crystal & system & method & remark & result \\
\hline
O interstitial near the amorphous Al$_2$O$_3$/amorphous SiO$_2$ interface & 2.6 Å into the amorphous Al2O3 from interface 1, bonded to 1 Al + 1 Si at charge +1, bonded to 1 Al + 1 Si at charge -2, Fermi level at the VBM of amorphous Al2O3, against O2 molecules & DFT-r2SCAN & one site in one model; includes a wider rearrangement of the stack; the defect moves or rebonds away from this site; not converged with the cell's size; an unsure charge correction; its depth differs with its charge; not checked against measurements & formation energy (q = -2) 1.66 eV \\
Cu(CH3C(O)CHC(CH2)O)(P(CH3)3) adsorbed on Al/Cu-terminated θ-CuAl2(101) & - & rev-vdW-DF2 & this method missed its lab check; some starts fell apart, so it may be short-lived & reaction energy of formation from solid copper and the gases CH$_4$, H$_2$O, PH$_3$ and H$_2$ 4.40 eV \\
atomic H on Br-precovered Mo(321) (7.2 Br/nm²) & surface cell area 1.11 nm² & RPBE//rev-vdW-DF2 & the same calculation in rev-vdW-DF2 missed its lab check on clean surfaces & formation energy relative to H$_2$(g) -0.61 eV; ΔΔE_ads vs. clean surface (positive = weaker binding) 0.08 eV \\
W_Ga near the a-Al$_2$O$_3$/a-InGaZnO$_4$ interface & 0.6 Å into the amorphous InGaZnO4 from interface 2, at a site bonded to 5 O, Fermi level at the VBM of amorphous InGaZnO4, against bcc W and α-Ga & DFT-r2SCAN & one site in one model; not converged with the cell's size; an unsure charge correction; not checked against measurements & formation energy (q = +3) -5.56 eV \\
Cl_i defect in amorphous In-Ga-Zn oxide, cation ratio In:Ga:Zn = 5:1:6 & where at net charge -1 it sits as a chloride ion forming 2.34 Å, 2.43 Å and 2.51 Å Cl–Zn bonds, electron chemical potential at the CBM, referred to (1/2)Cl$_2$ & DFT-HSE06 & a learned potential made the glass; not checked against measurements; one site in one model; includes a lasting rearrangement of the glass & defect formation energy, q = -1 -0.76 eV \\
SiH$_2$I/CH$_2$CHCH$_2$-covered δ-Ni$_2$Si(100) (b < a < c, Ni-terminated, 2.9 CH$_2$CHCH$_2$/nm²) & surface cell area 1.05 nm² & optB88-vdW//rev-vdW-DF2 & the same calculation in rev-vdW-DF2 missed its lab check on clean surfaces & formation energy relative to SiH$_4$(g), HI(g) and H$_2$(g) -1.90 eV \\
H adatom on Si-terminated tetragonal WSi$_2$(112) at an initial I coverage of 6.4 nm⁻² & surface cell area 1.24 nm² & RPBE//rev-vdW-DF2 & the same calculation in rev-vdW-DF2 missed its lab check on clean surfaces; the surface itself rearranges & formation energy relative to H$_2$(g) -0.09 eV; ΔΔE_ads vs. clean surface (positive = weaker binding) 0.43 eV \\
Al(N,N'-diisopropylacetamidinate)(C$_2$H$_5$) adsorbed on Al-terminated Ni$_2$Al$_3$(10-11) & iPr-amd: N,N'-diisopropylacetamidinate & RPBE//rev-vdW-DF2 & the same calculation in rev-vdW-DF2 missed its lab check & formation energy relative to Al(s), CH$_4$(g), NH$_3$(g) and H$_2$(g) 9.05 eV \\
Al(CH3)I adsorbed on Al-terminated D023-ZrAl3(110) & - & r2SCAN+rVV10//rev-vdW-DF2 & the same calculation in rev-vdW-DF2 missed its lab check; some starts fell apart, so it may be short-lived & formation energy relative to Al(s), CH$_4$(g), HI(g) and H$_2$(g) -1.65 eV \\
atomic Co adsorbed on Co/Si-terminated CoSi(100) precovered with 15.4 Si per nm² & 1.56 nm² cell & RPBE//rev-vdW-DF2 & the same calculation in rev-vdW-DF2 missed its lab check on clean surfaces; the surface itself rearranges; the layer is metastable & formation energy relative to Co(s) -1.19 eV \\
CH3CH2CH2 adsorbed on Si-terminated Mo5Si3(110) & - & rev-vdW-DF2 & this method missed its lab check & reaction energy of formation from gaseous CH$_4$ and gaseous H$_2$ 1.28 eV \\
NH$_2$/Ir(100) adsorption system & - & optB88-vdW//rev-vdW-DF2 & the same calculation in rev-vdW-DF2 missed its lab check & reaction energy of formation from gaseous NH$_3$ and gaseous H$_2$ -1.08 eV \\